DFT results

Si in Fd-3m, interstitial Fe at the Lomer edge dislocation, Burgers vector 1/2⟨110⟩, line along ⟨110⟩, glide plane (001), core structure: 5/7 ring, one defect per 15.4 Å of line
functional: r²SCAN
remark: this method missed its lab check; the crystal between the cell's cores is strongly sheared
Eb to the dislocation (q = +1, Eb > 0 attractive): 0.30 eV
Eb to the dislocation (q = 0, Eb > 0 attractive): 0.22 eV